DFT results

r2SCAN+SOC gives a neutral La-on-Zn antisite (La_Zn) (site 2 of 3) in MgLa₂Pt₃Zn₄ (#115) (30-atom supercell, referenced to the pure elements) (remark: doubtful: it includes the strain energy of another functional's geometry) a ΔEf of 0.61 eV.
PBEsol gives a (101̄0) slab of Mg₃Sc₃Pd₂Au (thickness: approx. 12 Å, indexing: ordered cell, substitution: Cd for outermost Mg) an electron work function of 3.72 eV.
HISS predicts that Sc₃IrGa₅(101̄0) (#189) (22.8 Å thin film) has an electron work function of 3.75 eV.
r2SCAN+SOC gives a Ru-for-Ir substitution (Ru_Ir) in MgMoIr₂ (#123) (1 of 16 replaced) an electronic DOS in a window of about ±0.4 eV centered on the Fermi energy of 0.600 states/eV per atom.